Calculated properties

Cs<sub>2</sub>K<sub>2</sub>OCl<sub>2</sub> (space group I4/mmm, no. 139) | r²SCAN+rVV10 | compression modulus: 18 GPa
Ag<sub>2</sub>Au<sub>3</sub> (space group P4/m, no. 83) | r²SCAN+rVV10 | compression modulus: 145 GPa
CrVO<sub>3</sub> (space group R3c, no. 161) | r²SCAN+U | compression modulus: 229 GPa
Sn2Te2Se (space group R-3m) | DFT (LDA) | compression modulus: 50 GPa
Ti<sub>2</sub>Pd<sub>5</sub>Pt<sub>5</sub> (space group C2/m, no. 12) | DFT-r2SCAN | compression modulus: 221 GPa
Ca<sub>2</sub>P<sub>2</sub>Se<sub>6</sub> (space group P2<sub>1</sub>/c, no. 14) | r²SCAN+rVV10 | compression modulus: 37 GPa
TmNi2Ge2 (space group I4/mmm) | DFT-r2SCAN | compression modulus: 135 GPa
La<sub>3</sub>Mo<sub>4</sub>O<sub>16</sub>F (space group P-1, no. 2) | DFT-r2SCAN | compression modulus: 64 GPa
Ca<sub>2</sub>Au<sub>3</sub>Sb (space group Pmm2, no. 25) | DFT-r2SCAN | compression modulus: 63 GPa
Mn<sub>5</sub>Ni (space group Amm2, no. 38) | DFT-r2SCAN | compression modulus: 95 GPa
V<sub>2</sub>W<sub>4</sub>Mo<sub>3</sub> (space group P-3m1, no. 164) | DFT-r2SCAN | compression modulus: 279 GPa
Na<sub>2</sub>LiNi<sub>3</sub>O<sub>6</sub> (space group P-1, no. 2) | r²SCAN+U | compression modulus: 129 GPa
smirnite (Bi<sub>2</sub>O<sub>2</sub>(TeO<sub>3</sub>)) | DFT-r2SCAN | compression modulus: 46 GPa
PrYO<sub>3</sub> (space group Pnma, no. 62) | DFT-r2SCAN | compression modulus: 146 GPa
LaCuGa<sub>3</sub> (space group P4/nmm, no. 129) | DFT-r2SCAN | compression modulus: 83 GPa
Ca<sub>2</sub>RuO<sub>4</sub> (space group P2<sub>1</sub>/c, no. 14) | DFT-r2SCAN | compression modulus: 139 GPa
Sr<sub>2</sub>PtAgSn<sub>2</sub> (space group Pmc2<sub>1</sub>, no. 26) | r²SCAN+rVV10 | compression modulus: 65 GPa
Sm3AgN (space group Pm-3m) | DFT-r2SCAN | compression modulus: 82 GPa
ScTiN (space group Pnma) | DFT-r2SCAN | compression modulus: 129 GPa
Bi<sub>3</sub>Cd<sub>5</sub>O<sub>12</sub> (space group P-62m, no. 189) | DFT-r2SCAN | compression modulus: 119 GPa
Y3In (space group Pm-3m) | DFT-r2SCAN | compression modulus: 49 GPa
Hf<sub>3</sub>ZrN (space group Pmn2<sub>1</sub>, no. 31) | DFT-r2SCAN | compression modulus: 138 GPa
orthorhombic perovskite SrPbO<sub>3</sub> | r²SCAN+rVV10 | compression modulus: 129 GPa
Rb<sub>4</sub>BeP<sub>2</sub> (space group R-3m, no. 166) | r²SCAN+rVV10 | compression modulus: 18 GPa